First-principles data

r2SCAN ΔSCF on r2SCAN+rVV10 geometries predicts that a surface Pt atom (bonded to 9 Pt, and to Ga of the adsorbate; 0.1 Å above the adsorbate-free surface's top heavy atom; one of 3 alike) beside reacted GaMe3 (split into CH3Ga (on Pt) and 2 × CH3 (on Pt)) on uncovered (111) face of platinum (at a coverage of 0.94/nm²) (remark: its lab check passed, but had no case like this; other products may be lower) has a Pt 4f7/2 binding energy (referenced to the Fermi level, calibrated to one measured line) of 71.08 eV, a platinum 4f7/2 core-electron binding energy shift (ΔCEBE) from the same level in the substrate of 0.01 eV, an initial-state term of ΔE_B(Pt 4f7/2) relative to the substrate line of -0.29 eV and a Pt 4f7/2 final-state shift vs. the substrate line of 0.30 eV.